DFT results

| crystal | system | method | remark | ΔE$_{seg}$ of the lowest-energy segregation site vs. the most stable bulk Mo site (negative = favourable) [eV] |
|---|---|---|---|---|
| H impurity in a Σ13 [$\bar{1}$11](431) symmetric tilt boundary of BCC Mo | 0.99 solute atoms/nm² | r²SCAN | this method missed its lab check | -0.78 |